Computed values

Within RPBE on rescaled r²SCAN geometries, Ar trapped at a vacancy of Ni in Ni2Si in Pnma (the lowest of the inequivalent Ni sites, Ar next to 10 Ni and 6 Si) (remark: not checked against measurements; the whole cell distorts with the interstitial, so it may depend much on the cell's size; the small cell strains the interstitial, raising its energy; includes the vacancy's move to another kind of site) is found to have a vacancy trapping energy of interstitial argon neglecting zero-point energy (positive when trapping is favorable) of 2.96 eV and a trapping energy of interstitial argon at the vacancy (positive if trapping is favourable, including r2SCAN zero-point energy) of 2.96 eV. Within r²SCAN+rVV10 on rescaled r²SCAN geometries, the V_Rh–Ar complex in RhSi in Pnma, No. 62 (Ar environment: 3 Rh + 5 Si, off-lattice host Si) (remark: not checked against measurements; the small cell strains the interstitial, raising its energy) is found to have a vacancy trapping energy of interstitial argon neglecting zero-point energy (positive when trapping is favorable) of 3.75 eV and a trapping energy of interstitial argon at the vacancy (positive if trapping is favourable, including r2SCAN zero-point energy) of 3.76 eV.